Simulation summary

compound, space group, functional, remark, result
rhombohedral KNbO3, R3m, r2SCAN meta-GGA, -, largest harvesting figure 136 GPa
NiTa2O6, P321, r²SCAN+U and HSE06, -, strongest infrared line 298 cm-1; strongest infrared line's intensity 1594 km/mol; total infrared intensity 13253 km/mol; highest polar longitudinal frequency 847 cm-1
doubly ordered perovskite WNiYNaO6, -, r²SCAN+U, -, energy of formation -2.5 eV/atom
TiO5S, "Pnma, no. 62", r2SCAN meta-GGA, has imaginary modes; without LO-TO splitting, top optical phonon 1266 cm-1